Calculations on an In atom (bonded to 4 O; 3.47 Å from the defect) at interstitial H (charge -1; as H on metal; nearest metals In at 1.8 Å, In at 1.8 Å, In at 3.2 Å, In at 3.5 Å and In at 3.6 Å) in amorphous In-Zn mixed oxide with a molar In-to-Zn ratio of 2:1 with HSE06 on r2SCAN geometries (remark: such values missed their lab check, which had only other elements; a learned potential made the glass; usually not the lowest form at this charge; includes a lasting rearrangement of the glass) yield a ¹¹⁵In C_Q of 251 MHz.
Calculations on an In atom (neighbours O at 2.08, 2.13, 2.16 and 2.20 Å; H at 1.99 Å; nearest metal Ga at 3.04 Å; 1.99 Å from the defect) at an O vacancy holding one H (charge +1; as H on metal; the missing O was bonded to 4 In; nearest metals In at 2.1 Å, In at 2.1 Å, In at 2.4 Å, In at 2.5 Å and Ga at 3.4 Å) in amorphous In-Ga oxide (In:Ga = 2:1) with r²SCAN (remark: such values missed their lab check, which had only other elements; a learned potential made the glass) yield a ¹¹⁵In C_Q of -254 MHz and an asymmetry ηQ of the quadrupole coupling tensor of 0.20.
Calculations on an In atom (bonded to 5 O; to 6 O without the defect; 2.24 Å from the defect) at an O vacancy (charge +2; the missing O was bonded to 4 In; nearest metals In at 2.2 Å, In at 2.4 Å, In at 2.5 Å, In at 2.5 Å and In at 3.0 Å) in amorphous indium gallium zinc oxide with an atomic ratio of In:Ga:Zn = 3:2:1 with HSE06 on r2SCAN geometries (remark: such values missed their lab check, which had only other elements; a learned potential made the glass) yield a ¹¹⁵In C_Q of 272 MHz.
Calculations on an In atom (bonded to 5 O; 3.87 Å from the defect) at an O vacancy holding one H (charge +1; as H on metal; the missing O was bonded to 3 In; nearest metals In at 1.9 Å, In at 2.0 Å, In at 2.1 Å, In at 3.6 Å and In at 3.7 Å) in amorphous In-Zn oxide (In:Zn = 5:1) with LAK on r2SCAN geometries (remark: such values missed their lab check, which had only other elements; a learned potential made the glass; the sign means little, as η is near 1) yield a ¹¹⁵In C_Q of 123 MHz.